Computed values

Compound & Space group & Case & Method & net spin moment [μB/atom] \\
\hline
hcp cobalt & P6$_3$/mmc & (0001)-oriented surface, t$_{film}$ = 15.9 Å & PBEsol & 1.7 \\